Computed values

Formula; Symmetry; Case; Theory; Remark; Result
ditungsten carbide; P-31m; F bound to the W vacancy, F next to 3 W and 1 C; PBEsol on rescaled r2SCAN geometries; not checked against measurements; "binding energy of interstitial F to the vacancy (positive if they attract, without zero-point energy) 2.09 eV; binding energy of interstitial F to the vacancy (positive if they attract, with zero-point energy from r2SCAN) 2.07 eV"
gold; Fm-3m; F–vacancy complex, F next to 12 Au; r2SCAN+rVV10 on rescaled r2SCAN geometries; "not checked against measurements; it has a very soft mode at the vacancy, so its vibrations are rough"; binding energy of interstitial F to the vacancy (positive if they attract, with zero-point energy from r2SCAN) 1.60 eV